{"formula": "Sc2InS (20-21)", "sg": "P6_3/mmc", "xc": "r²SCAN", "surface energy per unit area [J m-2]": 1.00}
{"formula": "CaGa4O7", "sg": "C2/c", "case": "(31-1) surface", "xc": "r²SCAN", "surface energy per unit area [J m-2]": 1.12}